DFT results

hybrid DFT (HSE06) run on CsK2Br3 (P-3m1, No. 164) finished: calculated widest gap near the Fermi level = 5.351 eV, calculated gap between filled and empty levels = 5.351 eV
HISS run on BiSb5Se2Te7 (P3m1, No. 156), sulfur-for-selenium substitution (S_Se) (3-fold site), 1 out of 6 finished: calculated widest gap near the Fermi level = 0.595 eV, calculated gap between filled and empty levels = 0.595 eV
hybrid DFT (HSE06) run on KMg4Bi3 (P4/mmm, No. 123) finished: calculated widest gap near the Fermi level = 0.899 eV, calculated gap between filled and empty levels = 0.899 eV
r2SCAN0 run on Cs2SrCdCl6 (Fm-3m, No. 225), neutral cadmium-on-strontium antisite defect (Cd_Sr), periodic cell with 40 atoms finished: calculated widest gap near the Fermi level = 5.826 eV, calculated gap between filled and empty levels = 5.826 eV
hybrid DFT (HSE06) run on Hf3SnO8 (C2/m, No. 12), neutral vacant hafnium site (Va_Hf) (site 1 of 2), periodic cell with 36 atoms finished: calculated widest gap near the Fermi level = 2.296 eV, calculated gap between filled and empty levels = 1.912 eV, net spin moment of the cell = 4 μB, largest spin moment on one atom = 0.867 μB
DFT (PBEsol) run on K2TlSbCl6 (R3, No. 146), neutral vacant potassium site (Va_K) (site 2 of 2), periodic cell with 30 atoms (remark: doubtful: the moment doesn't fit the electron count, so bands are partly filled on this k-mesh) finished: calculated widest gap near the Fermi level = 2.045 eV, calculated gap between filled and empty levels = 0.000 eV
vdW-DF-C09 run on WCl3Br (C2/m, No. 12), iodine-for-chlorine substitution (I_Cl) (2-fold site), doped with 16.7% iodine finished: calculated widest gap near the Fermi level = 0.892 eV, calculated gap between filled and empty levels = 0.000 eV
PBEsol0 run on CsRbAg2HfSe4 (P2, No. 3), tantalum-for-hafnium substitution (Ta_Hf), 1 out of 4 finished: calculated widest gap near the Fermi level = 1.908 eV, net spin moment of the cell = 1 μB, largest spin moment on one atom = 0.533 μB
hybrid DFT (HSE06) run on InGa3Al2N6 (P2, No. 3) finished: calculated widest gap near the Fermi level = 3.039 eV, calculated gap between filled and empty levels = 3.039 eV
MVS run on famatinite-type In0.25Ga0.75P (I-42m, No. 121) finished: calculated widest gap near the Fermi level = 2.135 eV, calculated gap between filled and empty levels = 2.135 eV
DD-r2SCANH run on cubic perovskite SrSiO3 finished: calculated widest gap near the Fermi level = 6.429 eV, calculated gap between filled and empty levels = 6.429 eV
mBEEF run on Ba3SiO5 (I4/mcm, No. 140), niobium-for-silicon substitution (Nb_Si), 1 out of 4 finished: calculated widest gap near the Fermi level = 3.129 eV, calculated gap between filled and empty levels = 0.248 eV
GW (G0W0 from r2SCAN) run on ordered GaP0.2As0.4Sb0.4 (I-4m2, No. 119) finished: calculated widest gap near the Fermi level = 0.938 eV, calculated gap between filled and empty levels = 0.938 eV
HSEsol run on Sc2Bi2Sb2Te9, nanosheet finished: calculated widest gap near the Fermi level = 1.413 eV, calculated gap between filled and empty levels = 1.413 eV
PBEsol+U+D3(BJ)-ATM run on alpha-UH2O4 finished: calculated widest gap near the Fermi level = 2.977 eV, calculated gap between filled and empty levels = 2.977 eV
DFT (r2SCAN) run on BeZnSeTe (Pmm2, No. 25), neutral beryllium-on-tellurium antisite defect (Be_Te), periodic cell with 32 atoms finished: calculated widest gap near the Fermi level = 1.249 eV, calculated gap between filled and empty levels = 1.249 eV